{"compound": "amorphous InGaZnO4 with 6.9 OH per nm²", "system": "band of the O-H stretch of OH bonded to Ga (one mode per cell) at the reacting site before the step O-SnMe3* + H2O → O-SnMe2(OH)* + CH4 (earlier: SnMe4 binds at O-H and loses Me as CH4), 1.2 nm² cell", "method": "PBEsol", "remark": "one small patch, and a learned potential made the glass", "mean length of the bonds involved in the stretch [Å]": 0.971}
{"compound": "amorphous SiO2 surface carrying 4.1 × 10¹⁴ OH/cm²", "system": "band of the O-H stretch of hydrogen-bonded OH bonded to Si (the higher in wavenumber of 2 such; one mode per cell) at the reacting site before the step O-H* + Si(nPr)(OMe)3 → O-Si(OMe)3* + C3H8, cell area 1.5 nm²", "method": "r2SCAN+rVV10", "remark": "one small patch, and a learned potential made the glass", "mean length of the bonds involved in the stretch [Å]": 0.972, "Cartesian interatomic force constant along the bond [eV/Å²]": 44.4, "d(H···O) [Å]": 1.90}